Calculated properties

In4TeSeS2 [P3m1], Bi substituting for Se, 1 in 4
functional: PBE+D3
remark: doubtful
total magnetization of the cell: 0.312 μ_B
largest atomic spin magnetic moment: 0.034 μ_B

rhombohedral AlBiLa₂O₆ [R3̄]
functional: GW (G0W0 from PBE)
calculated energy band gap: 3.0 eV